Computed values

With DFT (r2SCAN), we obtain for an O atom (bonded to 1 In, 1 Ga and 2 Zn; 3.18 Å from the defect) at interstitial H (charge -1; as H on metal; nearest metals Zn at 1.7 Å, Zn at 1.7 Å, Zn at 1.8 Å, In at 2.9 Å and Zn at 3.3 Å) in amorphous oxide with a metal composition of In:Ga:Zn = 5:1:6 (remark: such values missed their lab check; a learned potential made the glass; usually not the lowest form at this charge; includes a lasting rearrangement of the glass) a C_Q (e²qQ/h) of ¹⁷O of -1.94 MHz and a η_Q of 0.51.
Calculations on an O atom (bonded to 1 In and 2 Ga; 3.69 Å from the defect) at an O vacancy holding one H (charge -1; as H on metal; the missing O was bonded to 1 In, 1 Ga and 2 Zn; nearest metals Ga at 1.9 Å, Zn at 2.4 Å, Zn at 2.5 Å, In at 2.9 Å and Ga at 3.4 Å) in amorphous InGaZnO4 (cooled at 270 K/ps) with LAK on r2SCAN geometries (remark: such values missed their lab check; a learned potential made the glass; it may ionize in a larger cell; metals trap two of the electrons, and in HSE06 such forms are almost never as stable as charge +1) yield a C_Q (e²qQ/h) of ¹⁷O of 4.89 MHz.
Calculations on an O atom (bonded to 1 In and 2 Ga at 1.86 to 2.19 Å) in amorphous oxide with a metal composition of In:Ga:Zn = 1:2:1 (non-defective cell, melt-quench realization 1) with HSE06 on r2SCAN geometries (remark: such values missed their lab check; a learned potential made the glass) yield a C_Q (e²qQ/h) of ¹⁷O of 4.99 MHz.
Calculations on an O atom (bonded to 1 In and 2 Ga; 3.31 Å from the defect) at an O vacancy holding one H (charge -1; as H on metal; the missing O was bonded to 3 Ga; nearest metals Ga at 1.6 Å, In at 1.8 Å, Ga at 2.1 Å, Ga at 3.1 Å and Ga at 3.4 Å) in amorphous In-Ga oxide (In:Ga = 1:5) with DFT (r2SCAN) (remark: such values missed their lab check; a learned potential made the glass; metals trap two of the electrons, and in HSE06 such forms are almost never as stable as charge +1) yield a C_Q (e²qQ/h) of ¹⁷O of 4.94 MHz and a η_Q of 0.80.
Calculations on an O atom (bonded to 3 Ga and 1 Zn; to 2 Ga and 1 Zn without the defect; 2.83 Å from the defect) at interstitial H (charge -1; as H on metal; nearest metals Ga at 1.6 Å, Zn at 1.8 Å, Ga at 2.9 Å, Ga at 3.2 Å and Zn at 3.2 Å) in amorphous oxide of Ga and Zn in the atomic ratio 2:1 with HSE06 on r2SCAN geometries (remark: such values missed their lab check; a learned potential made the glass; usually not the lowest form at this charge; includes a lasting rearrangement of the glass) yield a C_Q (e²qQ/h) of ¹⁷O of 3.23 MHz.
With DFT (r2SCAN), we obtain for an O atom (bonded to 3 In and 1 Ga at 1.94 to 2.28 Å) in amorphous oxide with a metal composition of In:Ga:Zn = 3:1:2 (non-defective cell, melt-quench realization 4) (remark: such values missed their lab check; a learned potential made the glass) a C_Q (e²qQ/h) of ¹⁷O of -2.88 MHz and a η_Q of 0.19.
With HSE06 on r2SCAN geometries, we obtain for an O atom (bonded to 2 In and 2 Ga at 1.90 to 2.45 Å) in amorphous oxide of In and Ga in the atomic ratio 1:1 (non-defective cell, melt-quench realization 2) (remark: such values missed their lab check; a learned potential made the glass) a C_Q (e²qQ/h) of ¹⁷O of -3.20 MHz.
Calculations on an O atom (bonded to 2 In and 1 Ga; 3.18 Å from the defect) at interstitial H (charge +1; as a hydroxyl; nearest metals In at 2.7 Å, Ga at 2.7 Å, In at 2.8 Å, In at 2.8 Å and Ga at 3.2 Å) in amorphous oxide with a metal composition of In:Ga:Zn = 4:2:3 with DFT (r2SCAN) (remark: such values missed their lab check; a learned potential made the glass; the sign means little, as η is near 1) yield a C_Q (e²qQ/h) of ¹⁷O of 3.18 MHz and a η_Q of 0.94.
Calculations on an O atom (bonded to 3 Zn at 1.82 to 1.92 Å) in amorphous oxide with a metal composition of In:Ga:Zn = 2:2:1 (non-defective cell, melt-quench realization 8) with r2SCAN with semicore states (remark: such values missed their lab check; a learned potential made the glass) yield a C_Q (e²qQ/h) of ¹⁷O of 5.10 MHz.
With HSE06 on r2SCAN geometries, we obtain for an O atom (bonded to 1 Ga and 3 Zn; 2.97 Å from the defect) at interstitial H (charge +1; as a hydroxyl; nearest metals Zn at 2.4 Å, Zn at 2.6 Å, Zn at 2.6 Å, Zn at 3.0 Å and Ga at 3.0 Å) in amorphous oxide of Ga and Zn in the atomic ratio 1:5 (remark: such values missed their lab check; a learned potential made the glass) a C_Q (e²qQ/h) of ¹⁷O of -2.06 MHz.
Calculations on an O atom (bonded to 3 Ga at 1.88 to 1.90 Å) in amorphous Ga2O3 (defect-free, quenched sample 3) with LAK on r2SCAN geometries (remark: such values missed their lab check; a learned potential made the glass) yield a C_Q (e²qQ/h) of ¹⁷O of 6.03 MHz.
With LAK on r2SCAN geometries, we obtain for an O atom (bonded to 2 In and 2 Ga; 2.84 Å from the defect) at an O vacancy holding one H (charge +1; as H on metal; the missing O was bonded to 3 In; nearest metals In at 2.1 Å, In at 2.1 Å, In at 2.1 Å, Ga at 3.5 Å and In at 3.8 Å) in amorphous oxide with a metal composition of In:Ga:Zn = 3:1:1 (remark: such values missed their lab check; a learned potential made the glass) a C_Q (e²qQ/h) of ¹⁷O of 4.11 MHz.
Calculations on an O atom (bonded to 3 In at 2.06 to 2.14 Å) in amorphous oxide of In and Ga in the atomic ratio 3:1 (non-defective cell, melt-quench realization 3) with LAK on r2SCAN geometries (remark: such values missed their lab check; a learned potential made the glass) yield a C_Q (e²qQ/h) of ¹⁷O of 3.46 MHz.
Calculations on an O atom (bonded to 2 In and 2 Zn; 3.94 Å from the defect) at interstitial H (charge -1; as H on metal; nearest metals In at 1.8 Å, Zn at 1.9 Å, In at 2.3 Å, Ga at 2.5 Å and Zn at 3.4 Å) in amorphous oxide with a metal composition of In:Ga:Zn = 5:1:3 with DFT (r2SCAN) (remark: such values missed their lab check; a learned potential made the glass; usually not the lowest form at this charge) yield a C_Q (e²qQ/h) of ¹⁷O of -2.04 MHz and a η_Q of 0.87.
Calculations on an O atom (bonded to 3 In and 1 Zn; 2.82 Å from the defect) at an O vacancy holding one H (charge +1; as H on metal; the missing O was bonded to 1 In and 3 Zn; nearest metals Zn at 1.7 Å, In at 2.2 Å, Zn at 2.4 Å, Zn at 2.5 Å and In at 3.3 Å) in amorphous oxide of In and Zn in the atomic ratio 1:1 with LAK on r2SCAN geometries (remark: such values missed their lab check; a learned potential made the glass) yield a C_Q (e²qQ/h) of ¹⁷O of 2.25 MHz.
With DFT (r2SCAN), we obtain for an O atom (bonded to 3 In and 1 Zn; 3.19 Å from the defect) at an O vacancy (charge 0; the missing O was bonded to 3 In; nearest metals In at 2.0 Å, In at 2.1 Å, In at 2.3 Å, In at 2.9 Å and Zn at 3.2 Å) in amorphous oxide with a metal composition of In:Ga:Zn = 10:1:1 (remark: such values missed their lab check; a learned potential made the glass; it may ionize in a larger cell) a C_Q (e²qQ/h) of ¹⁷O of 1.67 MHz and a η_Q of 0.13.
With DFT (r2SCAN), we obtain for an O atom (bonded to 3 In; 3.00 Å from the defect) at an O vacancy (charge +2; the missing O was bonded to 1 In and 2 Ga; nearest metals In at 2.0 Å, Ga at 2.6 Å, Ga at 2.7 Å, Zn at 3.1 Å and Zn at 3.3 Å) in amorphous oxide with a metal composition of In:Ga:Zn = 2:1:1 (remark: such values missed their lab check; a learned potential made the glass) a C_Q (e²qQ/h) of ¹⁷O of 5.77 MHz and a η_Q of 0.82.